Crystal, Space group, Method, Average electron effective mass [m0]
gallium tantalate (GaTaO4), Cmmm, DFT-LDA, 0.62